Calculated properties

trigonal Pu2AsI2 (No. 164) | r2SCAN+rVV10 | E_f: -1.44 eV/atom
orthorhombic Ga6PdRu5 (No. 71) | r2SCAN | E_f: -0.41 eV/atom
Rb2ZrW3O12 (C2) | r2SCAN | E_f: -2.61 eV/atom
tetragonal MoZrHf (No. 107) | r2SCAN | E_f: 0.02 eV/atom
MgCu5Al2 (P4/mmm) | r2SCAN | E_f: -0.17 eV/atom
monoclinic CoVAs (No. 11) | r2SCAN | E_f: -0.42 eV/atom
hexagonal YCs6S4 (No. 186) | r2SCAN+rVV10 | E_f: -1.48 eV/atom
rhombohedral NiKAsO4 (No. 148) | r2SCAN+U | E_f: -1.68 eV/atom